DFT results

With r2SCAN+rVV10, we obtain for monoclinic Cd2Ca2Te3Se [C2] a magnetic moment of 0.00 μB per atom.
Calculations on monoclinic HgCu2SiTe3Se [Cm] with hybrid DFT (HSE06) yield a calculated band gap E_g of 0.71 eV.
Calculations on Pb16HfTi7O32 [Cm] with r2SCANh yield a calculated band gap E_g of 3.55 eV.
With DFT (r2SCAN), we obtain for the (10-10) surface plane of hexagonal Ti3ZnN2 [P6_3/mmc] a DFT-r2SCAN adsorption energy of atomic hydrogen of -0.936 eV.